[transition-state theory on r2SCAN+rVV10 (no better than guessing on published processes)] bare copper(111) versus amorphous Al2O3, OH coverage 7.2 nm⁻², initial uptake of (cyclopentadienyl)trimethoxohafnium with no inhibitor, precursor at 10 Pa (remark: this method missed its lab check on sticking probabilities; first steps on ideal surfaces, not a film's selectivity; one patch of a glass that a learned potential made; the slab has a lower form; this approach missed its lab check on selectivity): log10 of the uptake rate on Cu(111) over that on Al2O3 (150 °C) = -1.2